Calculated properties

Lu6O3N2 (C2/m), -0.75% biaxial strain in the (100) plane by r2SCAN meta-GGA → maximum distance from Lu to its first-shell neighbors 2.378 Å, out-of-plane strain normal to (100) 0.476 %